Simulation summary

harmonic transition-state theory on optB88-vdW//rev-vdW-DF2 run on surface reaction CH3CH2I_ads → CH2CH2I_ads + H_ads on Mo(110) with 8.9 × 10¹⁴ cm⁻² of preadsorbed Cl, surface cell area 1.12 nm² (remark: the same calculation in rev-vdW-DF2 missed its lab check on clean surfaces' barriers; the layer rearranges into a higher form than its reference, and a lower one may exist; the barrier may be too high, as the path starts above the reactants' lowest state) finished: log10 of the backward rate constant in site⁻¹ s⁻¹ at 300 °C and unit coverages = 9.5
harmonic transition-state theory on optB88-vdW//rev-vdW-DF2 run on the reaction cyclo[CH(SiI3)CHCHCHCH]* → cyclo[CH(SiI2)CHCHCHCH]* + I* on Ni/Si-terminated NiSi(010) (axes b < a < c) (remark: the same calculation in rev-vdW-DF2 missed its lab check on barriers; a bond is so stretched that an adsorbate may be little more than its pieces) finished: log10 of the backward rate constant in site⁻¹ s⁻¹ at 300 °C and unit coverages = -3.5
harmonic transition-state theory on r²SCAN+rVV10//rev-vdW-DF2 run on loss of one H atom from adsorbed CH3CH(CH3)C(CH3)CH3 to the Al/Ru-terminated RuAl(110) surface, leaving CH3C(CH3)C(CH3)CH3* and H* (remark: the same calculation in rev-vdW-DF2 missed its lab check on barriers; the slab's lower magnetic state isn't used) finished: log10 of the backward rate constant in site⁻¹ s⁻¹ at 300 °C and unit coverages = 6.6
harmonic transition-state theory on rev-vdW-DF2 run on BHF2* → BF2* + H* on Rh(111) (remark: this method missed its lab check on barriers; no saddle, as the path falls straight to the products; a reactant or product has no intact minimum) finished: log10 of the backward rate constant in site⁻¹ s⁻¹ at 300 °C and unit coverages = 4.4
harmonic transition-state theory on rev-vdW-DF2 run on the reaction Si3H8* + F* → SiH3SiH2SiH2* + HF* on Si/Ti-terminated C54-TiSi2(131) (axes a < b < c) (remark: this method missed its lab check on barriers; a bond is so stretched that an adsorbate may be little more than its pieces; only an estimate, as no saddle converged; further bonds break past the saddle) finished: log10 of the backward rate constant in site⁻¹ s⁻¹ at 300 °C and unit coverages = 3.3
harmonic transition-state theory on optB88-vdW//rev-vdW-DF2 run on splitting of adsorbed Ru(chd)(CO)3 into adsorbed Ru(CO)3 plus adsorbed chd on ruthenium (0001), chd: 1,3-cyclohexadiene (remark: the same calculation in rev-vdW-DF2 missed its lab check on barriers; a ligand is bound by another atom than usual; only an estimate, as no saddle converged) finished: log10 of the backward rate constant in site⁻¹ s⁻¹ at 300 °C and unit coverages = -5.8
harmonic transition-state theory on r²SCAN+rVV10//rev-vdW-DF2 run on elementary step SiCl2OH* → SiCl2* + OH* over Mo/Si-terminated MoSi2(110) (tetragonal phase) (remark: the same calculation in rev-vdW-DF2 missed its lab check on barriers) finished: log10 of the backward rate constant in site⁻¹ s⁻¹ at 300 °C and unit coverages = 9.6
harmonic transition-state theory on RPBE//rev-vdW-DF2 run on reaction Ni(tmeda)Cl* + Al(C2H5)3Cl* → Ni(tmeda)(C2H5)Cl* + Al(C2H5)2Cl* on Al-terminated NiAl(100), tmeda: tetramethylethylenediamine (remark: a bond is so stretched that an adsorbate may be little more than its pieces; a pose with a barely broken bond is lower; close to its periodic image, so may depend on the cell's size; a much lower path may exist; only an estimate, as no saddle converged; further bonds break past the saddle) finished: log10 of the backward rate constant in site⁻¹ s⁻¹ at 300 °C and unit coverages = -3.8